DFT (r2SCAN) run on GaAl3P4 (P-43m), interstitial Co, an ordered alloy finished: dNN(Co–Al) at q = +1 = 2.47 Å, dNN(Co–P) at q = 0 = 2.37 Å